Within r²SCAN, the HfGeN2O(010) surface (Cc) (12.3 Å thin film) is found to have an electron affinity χ of 2.66 eV.
The (110) facet of perite (PbBiO2Cl) (5.1 Å thin film) was studied in HSE06, where its electron affinity χ equals 2.08 eV.
the SrZrPdTe3(010) surface (P21/m) (8.2 Å thin film) was studied in PBEsol, where its electron affinity χ equals 3.94 eV.
the Ca2WO5(001) surface (C2) (21.5 Å thin film) was studied in r²SCAN, where its electron affinity χ equals 1.69 eV.
Within PBEsol, the Cs5CuBi2(11-20) surface (R-3m) (9.7 Å thin film) is found to have an electron affinity χ of 2.22 eV.
Within PBEsol, the zinc-blende ZnPo(110) surface (11.1 Å thin film) is found to have an electron affinity χ of 3.97 eV.
Within HSE06, the (001) surface of wolframite-type NiMoO4 (P2/c) (4.9 Å film) (remark: not the ground state) is found to have an electron affinity χ of 4.61 eV.
A two-dimensional crystal of MgSnGe2O6 (R3) (2-layer slab) was studied in r2SCAN+rVV10 (remark: doubtful), where its electron affinity χ equals 2.58 eV.
Within TASK, the Ti2Pt2GaSb(110) surface (I-42d) (10.7 Å thin film) is found to have an electron affinity χ of 3.77 eV.
the AgCuIn2S4(100) surface (I-42m) (11.3 Å thin film) was studied in vdW-DF3-opt2, where its electron affinity χ equals 5.58 eV.
the Rb2ZrCl2I4(001) surface (C2/m) (19.2 Å thin film) was studied in sX-LDA, where its electron affinity χ equals 3.66 eV.
Within r²SCAN, the pyrite-type SiN2(001) surface (4.4 Å thin film) is found to have an electron affinity χ of 2.43 eV.
Within HSE06, the Cs2SnHg2Te4(010) surface (C2/m) (7.0 Å thin film) is found to have an electron affinity χ of 2.40 eV.
Within optPBE-vdW, a two-dimensional crystal of NiC4N2H8O4 (C2/m) (2-layer slab) is found to have an electron affinity χ of 3.95 eV.
The (110) surface of Sr2Nb2O7 (C2/m) (16.9 Å film) was studied in HSE06, where its electron affinity χ equals 1.66 eV.
A two-dimensional crystal of VTe2H (R3m) (1 layer thick) was studied in HSE06+D3, where its electron affinity χ equals 3.71 eV.